With PBEsol, we obtain for bulk diffusion of Mg in fcc Al (remark: the same calculation in r2SCAN missed its lab check) an energy of substitutional Mg above the most favourable Mg configuration there of 0.00 eV and a relative energy of the substitutional Mg–vacancy pair on Al sites, referenced to the most stable Mg state there of 0.75 eV.